Simulation summary

orthorhombic YRhIn$_2$ in Cmcm, orthorhombic was studied in DFT (r2SCAN), where its formation energy equals -0.74 eV per atom.
Within DFT (LDA), Rb2Li2SiO4 in C2/m (remark: doubtful: it includes the strain energy of another functional's geometry) is found to have a formation energy of -2.20 eV per atom.
cubic Ti$_2$MoRu in Fm$\bar{3}$m, cubic was studied in DFT (LDA), where its formation energy equals -0.40 eV per atom.
Within SCAN, orthorhombic SrCaCu$_2$ in Amm2, orthorhombic (remark: doubtful: it includes the strain energy of another functional's geometry) is found to have a formation energy of -0.11 eV per atom.